Computed values

The reaction Si-H* + SiH2(NEt2)2 → Si-SiH2(NEt2)* + HNEt2 (ligand exchange on a hydrogen-ended surface) on Si(111) with all top-layer Si atoms singly H-terminated (1.15 nm² cell) was studied in HSE06-D3(BJ)//r²SCAN+rVV10 (remark: not checked against measurements), where its adsorption energy before reaction (negative if bound) equals -0.72 eV, its reaction energy (from the separated reactants to the separated products) equals -0.03 eV, its reaction energy (from the separated reactants to the separated products, at the best site found) equals -0.08 eV, its reaction energy (from the separated reactants to the adsorbed products, before desorption) equals -0.44 eV and its desorption energy of the gaseous product equals 0.42 eV. Within r²SCAN+rVV10, the etch step (*O)TiF3 + HF(g) → *OH + TiF4(g) (HF breaking the last Ti-O back bond; once the site has reacted with 2 HF; Ti in place of the reacting Si atom; the site also has a dative bond to *OH) on SiO2(101) surface in the α-cristobalite phase with a silanol number of 4.9 OH/nm² (single silanols) (1.63 nm² cell) (remark: not checked against measurements) is found to have an adsorption energy before reaction (negative if bound) of -0.58 eV, a reaction energy (from the separated reactants to the separated products) of 0.46 eV, a reaction energy (from the separated reactants to the separated products, at the best site found) of 0.28 eV and a reaction energy (from the separated reactants to the adsorbed products, before desorption) of -0.21 eV.